[PBEsol at r²SCAN's lattice] beta-Si3N4 in P63/m, B on Si's site next to C on N's site, charge +1, C1 symmetry, local vibrational mode: the 3rd highest of 3, in a phonon gap (remark: its lab check passed, but had no case like this): ω_harm = 844 1/cm
[r²SCAN+rVV10] SiO₂(101) (α-cristobalite, 4.9 single silanols/nm²), band of the O-H stretch of OH bonded to Si (one mode per cell) at the reacting site after the step O-SiH2I* + H2O → O-SiH2(OH)* + HI (earlier: SiH2I2 binds at O-H and loses I as HI), 1.6 nm² cell (remark: such values missed their lab check in r2SCAN+rVV10; the product may have lower forms): harmonic vibrational wavenumber ν̃ = 3768 1/cm, Morse-estimated fundamental ν01 = 3577 1/cm, harmonic frequency with H replaced by D = 2744 1/cm
[r²SCAN+rVV10] (2×1) Si(001) with H termination everywhere else, band of the Si-H stretch of SiH bonded to two Si (one mode per cell) at the reacting site after the step Cl* + H* → HCl(g) (with both atoms from the first of two neighbouring top atoms that aren't dimerised (SiH-Cl and SiH-H); each site atom also has an outer H), 2.4 nm² cell (remark: the product may have lower forms): harmonic vibrational wavenumber ν̃ = 2166 1/cm, Morse-estimated fundamental ν01 = 2086 1/cm, harmonic frequency with H replaced by D = 1558 1/cm
[RPBE at r²SCAN's lattice] 4H-SiC in P6₃mc, No. 186, Hᵢ-Hᵢ complex, 4H polytype, charge 0, C3v symmetry, local vibrational mode: the 3rd highest of 3, mainly a rattling of the whole H2 molecule: ω_harm = 995 1/cm
[DFT-PBEsol] hydroxylated (-111) surface of monoclinic HfO₂ with 2.3 terminal OH/nm² and 2.3 bridging OH/nm², band of the bend of OH bonded to Hf (one mode per cell) at the reacting site after the step (O)2HfCl2* + H2O → (O)2HfCl(OH)* + HCl (earlier: HfCl4 binds at O-H and loses Cl as HCl, then the grafted group loses Cl as HCl to another O-H), 1.3 nm² cell (remark: such values missed their lab check in r2SCAN+rVV10; the product may have lower forms): harmonic vibrational wavenumber ν̃ = 689 1/cm
[r²SCAN+rVV10] otherwise H-covered Ge(001)-2×1, with its top layer of Si, band of the Si-H stretch of SiH bonded to Cl and two Ge (one mode per cell) at the reacting site before the step Cl* + H* → HCl(g) (with both atoms from the first of two neighbouring top atoms that aren't dimerised (SiH-Cl and SiH-H); each site atom also has an outer H), 2.6 nm² cell: harmonic vibrational wavenumber ν̃ = 2145 1/cm, Morse-estimated fundamental ν01 = 2064 1/cm, harmonic frequency with H replaced by D = 1542 1/cm